ordered Al0.75In0.25Sb0.75As0.25 (R3m) by DFT-PBEsol (remark: doubtful) -> Poisson's ratio (Hill average) 0.281